hybrid DFT (HSE06) run on V2Co3Al in P4/mmm, #123 finished: net magnetization = 0.71 μ_B/atom
r2SCAN+SOC run on HfFe5 in F-43m, #216, 7.5 GPa finished: net magnetization = 1.94 μ_B/atom